Crystal	Space group	Functional	Formation energy [eV per atom]
Cu₄MnSe₄	I-42m, #121	r2SCAN+rVV10	-0.33
CuGeAsSe	Pca2₁, #29	r²SCAN	-0.19
IrPt	R-3m	r2SCAN+D4	0.03
stannite-type Cu₂ZnGeS₄	-	r²SCAN	-0.56